First-principles data

We ran r²SCAN on BaSiB2Se6 [P1, no. 1] and found that its mean Bader charge on barium atoms is 1.52 e, its mean Bader charge on silicon atoms is 2.16 e, its mean Bader charge on boron atoms is 0.80 e and its mean Bader charge on selenium atoms is -0.88 e. We ran r2SCAN+U+rVV10 on NaV2Br6 [C2/m] and found that its mean Bader charge on sodium atoms is 0.88 e, its mean Bader charge on vanadium atoms is 1.51 e and its mean Bader charge on bromine atoms is -0.65 e. When Cu11As3 [Amm2, no. 38] is calculated with r²SCAN, the mean Bader charge on copper atoms is 0.12 e and the mean Bader charge on arsenic atoms is -0.45 e. When C18H6S3 [P2_1, no. 4] is calculated with r2SCAN+rVV10, the mean Bader charge on carbon atoms is -0.05 e, the mean Bader charge on hydrogen atoms is 0.07 e and the mean Bader charge on sulfur atoms is 0.18 e. When TaP4S6Cl5 [P-1] is calculated with r2SCAN+rVV10, the mean Bader charge on tantalum atoms is 2.56 e, the mean Bader charge on phosphorus atoms is 0.94 e, the mean Bader charge on sulfur atoms is -0.60 e and the mean Bader charge on chlorine atoms is -0.55 e. When Cu10ZnAl6 [P-31m, no. 162] is calculated with r²SCAN, the mean Bader charge on copper atoms is -0.85 e, the mean Bader charge on zinc atoms is -0.54 e and the mean Bader charge on aluminum atoms is 1.51 e. We ran r²SCAN on Pd2Cu3Au3 [Immm, no. 71] and found that its mean Bader charge on palladium atoms is -0.08 e, its mean Bader charge on copper atoms is 0.36 e and its mean Bader charge on gold atoms is -0.30 e. We ran r²SCAN on La2MgZn2 [P4/mbm] and found that its mean Bader charge on lanthanum atoms is 1.16 e, its mean Bader charge on magnesium atoms is 0.64 e and its mean Bader charge on zinc atoms is -1.48 e. When MoPdAu [I4mm, no. 107] is calculated with r²SCAN, the mean Bader charge on molybdenum atoms is 0.76 e, the mean Bader charge on palladium atoms is -0.34 e and the mean Bader charge on gold atoms is -0.42 e. We ran r2SCAN+rVV10 on Cs4Au6Se5 [P31m, no. 157] and found that its mean Bader charge on cesium atoms is 0.81 e, its mean Bader charge on gold atoms is -0.14 e and its mean Bader charge on selenium atoms is -0.48 e. When Pd4CuSn [C2/m, no. 12] is calculated with r²SCAN, the mean Bader charge on palladium atoms is -0.27 e, the mean Bader charge on copper atoms is 0.23 e and the mean Bader charge on tin atoms is 0.84 e. We ran r²SCAN on ScFeIn5 [P4/mmm] and found that its mean Bader charge on scandium atoms is 1.39 e, its mean Bader charge on iron atoms is -0.10 e and its mean Bader charge on indium atoms is -0.26 e. When Pd8Au2Te [Immm, no. 71] is calculated with r²SCAN, the mean Bader charge on palladium atoms is -0.02 e, the mean Bader charge on gold atoms is -0.21 e and the mean Bader charge on tellurium atoms is 0.55 e. When GeSe [Cmcm, no. 63] is calculated with r2SCAN+rVV10, the mean Bader charge on germanium atoms is 0.72 e and the mean Bader charge on selenium atoms is -0.72 e. We ran r²SCAN on Hf2RuIr [P4/mmm] and found that its mean Bader charge on hafnium atoms is 1.67 e, its mean Bader charge on ruthenium atoms is -1.48 e and its mean Bader charge on iridium atoms is -1.86 e. When KCuSeBr6 [C2, no. 5] is calculated with r2SCAN+rVV10, the mean Bader charge on potassium atoms is 0.86 e, the mean Bader charge on copper atoms is 0.64 e, the mean Bader charge on selenium atoms is 0.83 e and the mean Bader charge on bromine atoms is -0.39 e. When LaFeGe2 [P-1, no. 2] is calculated with r²SCAN, the mean Bader charge on lanthanum atoms is 1.50 e, the mean Bader charge on iron atoms is 0.02 e and the mean Bader charge on germanium atoms is -0.76 e. We ran r²SCAN on Nb8C2N [C2/m, no. 12] and found that its mean Bader charge on niobium atoms is 0.71 e, its mean Bader charge on carbon atoms is -1.95 e and its mean Bader charge on nitrogen atoms is -1.80 e. We ran r2SCAN+rVV10 on C2H3O7PU [P2_1/c, no. 14] and found that its mean Bader charge on uranium atoms is 3.12 e, its mean Bader charge on hydrogen atoms is 0.31 e, its mean Bader charge on carbon atoms is 0.50 e, its mean Bader charge on phosphorus atoms is 3.67 e and its mean Bader charge on oxygen atoms is -1.24 e. We ran r²SCAN on La3Ru4Ga4 [I-43m] and found that its mean Bader charge on lanthanum atoms is 1.40 e, its mean Bader charge on ruthenium atoms is -0.80 e and its mean Bader charge on gallium atoms is -0.25 e. We ran r²SCAN on Co2CrSi [Fm-3m, no. 225] and found that its mean Bader charge on cobalt atoms is -0.43 e, its mean Bader charge on chromium atoms is 0.80 e and its mean Bader charge on silicon atoms is 0.06 e. We ran r²SCAN on Ta5Cr4Ru [P4/mmm] and found that its mean Bader charge on tantalum atoms is 0.49 e, its mean Bader charge on chromium atoms is -0.29 e and its mean Bader charge on ruthenium atoms is -1.28 e. When VW4Mo4 [Fmmm, no. 69] is calculated with r²SCAN, the mean Bader charge on vanadium atoms is 0.86 e, the mean Bader charge on tungsten atoms is -0.24 e and the mean Bader charge on molybdenum atoms is 0.02 e. We ran r²SCAN on Th3P4-type U3As4 [I-43d, no. 220] and found that its mean Bader charge on uranium atoms is 1.65 e and its mean Bader charge on arsenic atoms is -1.24 e.